Computed values

PET-OMat-S (machine-learned potential) run on Ti5Zn4Al (space group #123) finished: elastic constant C44 = 93.78 GPa, Poisson's ratio (Hill average) = 0.307
HSE06 hybrid DFT run on MgScIrNi (space group F-43m), (110) surface, 4.4 Å film finished: density of states within about 0.2 eV of the Fermi level = 0.305 states/eV per atom
MS-B86bl run on ordered HfTa2.5Nb0.5C4 (space group #160), zirconium substituting for hafnium (site 2 of 2), 16.7% Zr doping finished: density of states within about 0.4 eV of the Fermi level = 0.283 states/eV per atom
HSE06 hybrid DFT run on V5GaAl2 (space group I4/mmm), (100) surface, 5.5 Å film finished: work function = 4.5 eV
r2SCAN meta-GGA run on Zr5Sb3P (space group #193), neutral phosphorus-site vacancy, cell size N_atoms = 36 finished: density of states within about 0.4 eV of the Fermi level = 0.530 states/eV per atom
HISS run on Y3Sc7 (space group C2/m) finished: calculated band gap = 0.0 eV
r2SCAN meta-GGA run on Fr2MgSe2 (space group #72) finished: volume = 39 Å³/atom
r2SCAN+rVV10 run on Sc4AsSe4(110) slab (space group #87), 6.0 Å thick film (remark: doubtful: it includes the strain energy of another functional's geometry) finished: surface energy = 1.1 J/m2
N12 run on Mg3HfCo8 (space group #156), gold substituting for cobalt (site 2 of 4), 1 in every 24 substituted finished: density of states within about 0.4 eV of the Fermi level = 1.185 states/eV per atom, spin polarisation near the Fermi level = -39.70 %, net spin moment of the cell = 22.24 μB, largest spin moment on one atom = 1.165 μB
r2SCAN meta-GGA run on ZrPtSi2 (space group #11), neutral platinum-site vacancy, cell size N_atoms = 32 finished: density of states within about 0.4 eV of the Fermi level = 0.271 states/eV per atom
r2SCAN+rVV10 run on SrLa2HfO6 (space group R3), neutral La vacancy (site 1 of 2), 40-atom cell finished: net spin moment of the cell = 3 μB, largest spin moment on one atom = 0.565 μB
r2SCANh run on CrMoF6 (space group R-3), neutral Mo-on-Cr antisite, 32-atom cell (remark: doubtful: the run may have ended in a false, metastable or unconverged electronic or spin state) finished: calculated widest gap near the Fermi level = 1.915 eV, calculated gap between filled and empty levels = 1.915 eV, net spin moment of the cell = 22 μB
SOGGA run on TaSiC2 (space group Cm), (010) surface, 6.5 Å film (remark: doubtful: it includes the strain energy of another functional's geometry) finished: surface energy = 2.2 J/m2
r2SCAN+D3(BJ) run on Sb2Te2Se3 (space group C2/m) (remark: doubtful: the cell and its end members may not have kept one structure) finished: energy of mixing from Sb2Te5 and Sb2Se5 in the C2/m structure = -1.958 meV/atom
HISS run on ZrSSe (space group #10), 2D slab, 3-layer finished: ionization energy = 6.8 eV
HSE06 hybrid DFT run on AuTlS2(100) slab (space group #127), 11.1 Å thick film finished: electron affinity = 4.8 eV